Relaxed structures from a DFT study of the reaction SiH4* → SiH3* + H* on Si-terminated tetragonal WSi2(112) precovered with 4.0 N(CH3)2 per nm²

They can include metastable forms and reference structures, such as a clean host or a free molecule. Learned potentials proposed many of the starting structures, and made any amorphous part.

A slab (C10H30N5Si60W24), relaxed in rev-vdW-DF2 with the first 48 atoms held:
129
Lattice="12.8777 0 0 -3.2607 9.6582 0 0 0 27.5" pbc="T T F"
Si 3.079 3.092 6
Si 9.518 3.092 6
Si -0.154 6.311 6
Si 6.285 6.311 6
Si 3.051 9.531 6
Si 9.49 9.531 6
Si 5.51 2.3 6.67
Si 11.949 2.3 6.67
Si 2.276 5.519 6.67
Si 8.715 5.519 6.67
Si -0.957 8.739 6.67
Si 5.482 8.739 6.67
W 1.479 1.485 7.322
W 7.918 1.485 7.322
W 4.685 4.705 7.322
W 11.124 4.705 7.322
W 1.451 7.924 7.322
W 7.89 7.924 7.322
Si 3.887 0.671 7.973
Si 10.326 0.671 7.973
Si 0.654 3.89 7.973
Si 7.093 3.89 7.973
Si 3.86 7.109 7.973
Si 10.299 7.109 7.973
Si 3.085 3.098 8.643
Si 9.524 3.098 8.643
Si -0.148 6.317 8.643
Si 6.29 6.317 8.643
Si 3.057 9.537 8.643
Si 9.496 9.537 8.643
W 5.493 2.283 9.294
W 11.932 2.283 9.294
W 2.26 5.503 9.294
W 8.699 5.503 9.294
W -0.973 8.722 9.294
W 5.465 8.722 9.294
Si 1.462 1.468 9.946
Si 7.901 1.468 9.946
Si 4.668 4.688 9.946
Si 11.107 4.688 9.946
Si 1.435 7.907 9.946
Si 7.874 7.907 9.946
Si 3.893 0.676 10.616
Si 10.332 0.676 10.616
Si 0.66 3.896 10.616
Si 7.099 3.896 10.616
Si 3.866 7.115 10.616
Si 10.304 7.115 10.616
W 3.074 3.098 11.253
W 9.522 3.096 11.262
W -0.146 6.308 11.267
W 6.288 6.32 11.268
W 3.054 9.535 11.251
W 9.494 9.542 11.257
Si 5.513 2.305 11.878
Si 11.947 2.305 11.868
Si 2.281 5.518 11.884
Si 8.718 5.513 11.89
Si -0.948 8.731 11.888
Si 5.48 8.737 11.881
Si 1.462 1.478 12.737
Si 7.882 1.461 12.789
Si 4.639 4.674 12.804
Si 11.086 4.701 12.779
Si 1.417 7.905 12.795
Si 7.86 7.912 12.768
W 3.913 0.7 13.143
W 7.098 3.906 13.146
W 10.314 7.132 13.135
W 10.352 0.695 13.165
W 0.681 3.915 13.174
W 3.881 7.137 13.162
Si 9.452 9.503 13.843
Si 3.034 3.064 13.863
Si 9.427 3.106 13.878
Si -0.216 6.317 13.883
Si 6.215 6.282 13.872
Si 2.978 9.512 13.85
Si 11.876 2.439 14.322
Si 5.495 2.432 14.511
Si 2.255 5.675 14.517
Si 8.568 5.819 14.513
Si 5.399 8.947 14.513
Si -1.066 9.011 14.506
N 5.506 2.361 16.246
H 10.65 5.045 16.169
N 2.307 5.454 16.25
H 10.53 0.309 16.334
N 8.685 5.796 16.258
H 4.343 5.991 16.333
H 0.895 8.234 16.339
N -1.091 8.942 16.257
N 5.375 9.057 16.252
H 3.751 1.201 16.417
H 7.235 3.548 16.382
H 0.335 4.739 16.466
H 3.468 8.189 16.501
H 0.248 0.082 16.596
H 6.793 6.645 16.632
C 9.842 5.2 16.901
C 3.608 5.407 16.905
C -0.043 8.176 16.914
C 9.673 0.102 16.989
C 4.538 1.637 17.047
C 6.556 2.978 17.032
H 1.589 3.596 17.011
H 3.983 4.368 16.97
C 1.312 4.671 16.964
H -0.31 7.103 17.009
H 10.015 8.013 17.025
C -2.331 8.985 17.016
C 4.243 8.702 17.088
C 7.674 6.275 17.179
H 9.302 1.067 17.389
H 9.595 4.216 17.354
H 3.795 9.605 17.544
H 5.022 0.819 17.614
H 7.148 2.217 17.579
H 10.232 5.852 17.705
H 4.059 2.31 17.786
H 6.125 3.663 17.787
H 8.063 7.114 17.79
H 6.759 9.152 17.846
H 7.345 5.483 17.878
H 3.542 5.817 17.929
H 4.556 8.034 17.913
H 0.147 8.572 17.929
H 1.209 5.044 18
H -2.116 9.275 18.06
